We ran RPBE//rev-vdW-DF2 on NH3* → NH2* + H* on Mo(110) already carrying 3.6 × 10¹⁴ PF3/cm² (1.12 nm² cell) and found that its activation barrier from the adsorbed reactant is 0.95 eV, its reverse activation barrier from the separately adsorbed products is 1.62 eV and its energy of the transition state less that on the clean surface, both relative to the gas is -0.16 eV.
We ran optB88-vdW//rev-vdW-DF2 on Co(iPr-dad)2 adsorbed on Si-terminated CoSi2(111) precovered with 16.1 Si per nm² (1.49 nm² cell, iPr-dad: 1,4-diisopropyl-1,4-diazabutadiene) (remark: the same calculation in rev-vdW-DF2 missed its lab check on clean surfaces) and found that its adsorption energy (negative if bound) is -1.80 eV.
When a Zn atom (bonded to 4 O at 1.90 to 2.03 Å) in amorphous indium gallium zinc oxide with an atomic ratio of In:Ga:Zn = 2:1:3 (defect-free, quenched sample 5) is calculated with r2SCAN with semicore states (remark: such values missed their lab check; a learned potential made the glass), the quadrupole coupling C_Q of ⁶⁷Zn is 13.3 MHz.
When a silicon vacancy paired with substitutional zirconium on the silicon site (VSi–ZrSi) in low quartz (silica) (net spin 1 μB at charge +1 and 0 μB at charge 0) is calculated with DD-r2SCAN (remark: such values missed their lab check), the emission width at 0 K (electron capture at charge +1) is 0.67 eV and the emission width at 0 K (hole capture at charge 0) is 0.66 eV.
When Co on Ge's site at the perfect screw dislocation in Ge (Fd-3m) (Burgers vector 1/2⟨110⟩, line along ⟨110⟩, core structure: glide set, reconstructed with a double period, one defect per 16.1 Å of line) is calculated with HSE06 on r2SCAN geometries (remark: not checked against measurements; an electronic state is unsure), the most stable charge state (at the core, Fermi level 48% of the way up the gap) is -1 e, the most stable charge state (in the bulk, Fermi level 48% of the way up the gap) is -2 e, the transition level above the bulk valence band (0/-1, at the core) is 0.20 eV, the transition level above the bulk valence band (0/-1, in the bulk) is 0.11 eV and the transition level above the bulk valence band (-1/-2, in the bulk) is 0.25 eV.
When an ordered monolayer of the alcohol C10H5F17O (R-OH → RO* + H*, R = 1H,1H,2H,2H-perfluorodecyl, H* on a surface anion) on pristine (110) surface of rutile GeO2 (2.24 molecules per nm², 2 per cell) is calculated with r2SCAN+rVV10 on rev-vdW-DF2 geometries (remark: this kind of calculation missed its lab check; sensitive to the slab's thickness; such changes were mostly too negative), the change in work function on coating (the step in the vacuum level, with no band bending) is -0.70 eV.
When the adsorbed product of the step TiCl4 → TiCl3* + Cl* on clean Pt(111) (coverage 0.94 per nm²) is calculated with r2SCAN on r2SCAN+rVV10 geometries (remark: the program warned about the relaxation's electronic state; the product may have lower forms), the work function with the adsorbate is 5.68 eV.
We ran HSE06 on amorphous indium yttrium oxide (In:Y = 5:1 in atomic ratio) with interstitial hydrogen (mean over 3 sites with 2 In around the hydroxyl's O) (remark: a learned potential made the glass; not checked against measurements) and found that its lowest single-hop barrier (charge +1, the proton moves to another O) is 0.80 eV.
We ran r2SCAN on r2SCAN+rVV10 geometries on intact adsorbed HCl on a-HfO2 with F coverage of 6.7 nm⁻² (coverage 0.84 per nm²) (remark: one small patch, and a learned potential made the glass; the surface is metastable, as it has a lower form; at best metastable, as a reacted form is lower) and found that its shift of the vacuum level by the adsorbate (relative to the adsorbate-free surface) is -0.30 eV.
When substitutional nickel on the nitrogen site (NiN) in Ti2CN (I41/amd) (an ordered alloy) is calculated with r²SCAN, the Bader charge of Ni is -1.05 e, the magnetic moment of Ni is 0 μB, the relaxation volume is 9.3 Å³ and the shortest Ni-Ti distance is 2.29 Å.
When an ordered monolayer of the aminosilane C10H16F9NSi (O-H* + R-SiMe2(NMe2) → O-SiMe2R* + HNMe2, R = 1H,1H,2H,2H-perfluorohexyl) on fully OH-capped 4H-SiC(0001) surface, one OH per topmost Si (3.05 molecules per nm², 1 per cell) is calculated with optB88-vdW on rev-vdW-DF2 geometries (remark: not checked against measurements; on the hexagonally stacked one of this polytype's two terraces), the reaction energy per molecule (from the uncoated surface and the gas, negative if favourable) is -0.92 eV.
When an O atom (bonded to 1 In and 3 Zn; 3.13 Å from the defect) at interstitial H (charge -1; as H on metal; nearest metals Zn at 1.8 Å, In at 1.9 Å, Zn at 2.3 Å, Zn at 2.9 Å and In at 3.5 Å) in amorphous In-Zn-O with In:Zn = 2:1 is calculated with LAK on r2SCAN geometries (remark: such values missed their lab check; a learned potential made the glass; usually not the lowest form at this charge), the quadrupole coupling C_Q of ¹⁷O is 1.92 MHz.
We ran r²SCAN on an In atom (with a share of the trapped electrons; neighbours O at 2.15, 2.21, 2.28 and 2.58 Å; nearest metal In at 2.79 Å; 4.69 Å from the defect) at interstitial H (charge -1; as a hydroxyl; nearest metals Ga at 2.4 Å, In at 2.8 Å, In at 3.0 Å, In at 3.2 Å and Ga at 3.2 Å) in amorphous indium gallium zinc oxide with an atomic ratio of In:Ga:Zn = 3:2:1 (remark: a learned potential made the glass; it may ionize in a larger cell; metals trap two of the electrons, and in HSE06 such forms are almost never as stable as charge +1; includes a lasting rearrangement of the glass) and found that its gain of s electrons in the atom's sphere (relative to the same atom without the defect) is 0.16.
When a nickel interstitial defect paired with a substitutional indium atom (Ni_i–In_Si) in silicon (net spin 1 μB at charge 0 and 0 μB at charge -1, in a metastable form at charge 0) is calculated with HSE06 (remark: such values missed their lab check), the relaxation energy (charge 0, from the geometry of charge -1) is 0.08 eV, the Huang Rhys factor (charge 0, from the geometry of charge -1) is 3.1, the effective phonon energy (charge 0, along the 0/-1 configuration coordinate) is 27 meV, the relaxation energy (charge -1, from the geometry of charge 0) is 0.09 eV, the Huang Rhys factor (charge -1, from the geometry of charge 0) is 3.2 and the effective phonon energy (charge -1, along the 0/-1 configuration coordinate) is 29 meV.
When the gas-phase reaction Ir(hfac)(CO)2 + CH3OH → Ir(CH3O)(CO)2 + Hhfac (Hhfac: hexafluoroacetylacetone (enol), hfac: hexafluoroacetylacetonate) is calculated with ωB97X-D3(BJ), the Ir-O distance (reacting bond in the first reactant) is 2.05 Å, the Ir-O Mayer bond order (reacting bond in the first reactant) is 0.88, the Hirshfeld charge on the Ir in the first reactant is 0.10 e, the H-O distance (reacting bond in the second reactant) is 0.96 Å and the H-O Mayer bond order (reacting bond in the second reactant) is 0.98.
We ran PBEsol on r2SCAN+rVV10 geometries on perovskite BaZrO3:Y,F (1 Y_Zr + 1 F_O per 8 f.u.) (lowest arrangement found, stress-free, space group Cm, pseudocubic axes a ≤ b ≤ c) (remark: this method missed its lab check) and found that its optical permittivity along a is 4.70, its optical permittivity along b is 4.79 and its optical permittivity along c is 4.79.